DFT results

| Compound | Case | Method | Remark | Result |
|---|---|---|---|---|
| zinc-blende gallium arsenide | V_Ga defect, charge -2, spin 1/2, about C3v symmetry, nucleus: Ga with 4 As at 2.43 to 2.48 Å, 4.61 Å from the atom with the most spin, mean of 6 alike | HSE06 | sensitive to the k-mesh | integrated spin magnetization in the atom's Voronoi volume 0.000 electrons |
| cyclo[CH2CH2CH2CH2CH2CH2CHCH] adsorbed on Ir(211) | - | detailed balance with unit sticking on optB88-vdW//rev-vdW-DF2 | the same calculation in rev-vdW-DF2 missed its lab check on binding energies | log10 of the rate constant for desorption in s⁻¹ at 200 °C -6.5; log10 of the rate constant for desorption in s⁻¹ at 300 °C -2.3; log10 of the rate constant for desorption in s⁻¹ at 400 °C 0.7 |
| H interstitial in an amorphous In-Zn mixed oxide (In:Zn = 1:1 by moles of metal) | E_F − E_CBM = 0, Δμ = 0 with respect to ½H2 | HISS | a learned potential made the glass; not checked against measurements; some of its traps are shallow in r2SCAN, and may ionise in a larger cell | SD of E_form over sites (charge state -1) 0.56 eV; formation energy standard deviation across sites (charge -1, -1 state restricted to the hydride) 0.40 eV |
| the gas-phase dissociative electron attachment e⁻ + HfF4(NH3) → HfF4⁻ + NH3 | - | ωB97M-V//ωB97X-D3(BJ) | not checked against measurements | thermochemical threshold at 0 K 0.65 eV |
| the reaction AlF3* → AlF2* + F* on Mo(111) | - | RPBE//rev-vdW-DF2 | this method puts whole depositions too far uphill | reaction energy relative to isolated adsorbed species, without coadsorbate interactions 0.44 eV |
| F⁻-induced scission of the Ga–O bond of Ga(OH)2(H2O)-OSi(OH)3 (a model cluster for Ga silicate) in water | with 3 extra explicit water molecules and 1 M etchant, route where the new group first attaches to the metal | ωB97M-V/C-PCM//B3LYP-D4 | this method missed its lab check; the change with temperature is unreliable; the metal has fewer neighbors than in many solids, so may react far more easily than its film; the metal may hold too few waters; ωB97M-V's barriers on metals are below measured ones; forms with a further bridge, which can be much lower, were left out | lg(k/s⁻¹) per bond from Eyring theory at 80 °C and c(etchant) = 1 mol/L 4.7 |
| gas-phase dissociative ionization e⁻ + InH3(NMe3) → InH2(NMe3)⁺ + H + 2 e⁻ | - | ωB97M-V//ωB97X-D3(BJ) | not checked against measurements | thermochemical threshold at 0 K 8.61 eV |
| densified amorphous SiO2 | one H2 molecule, at one cell's bottleneck, in a ring of 10 Si and 10 O atoms, centred 2.13 Å from the nearest atom of the undisturbed glass, closest contact H to O 2.19 Å | rev-vdW-DF2 on r2SCAN+rVV10 geometries | not checked against measurements; the glass is a bond-switching model | permeation barrier (highest point on the lowest-barrier path through the glass, relative to the free gas) 0.56 eV; migration barrier from the lowest-energy site to the highest saddle point on the most favorable path through the glass 0.72 eV |